| Crystal | Case | Theory | Remark | Energy relative to the R3m structure [meV/atom] |
|---|---|---|---|---|
| 6H-carborundum | relaxed from P63mc | PBE | doubtful: it includes the strain energy of another functional's geometry | -0.02 |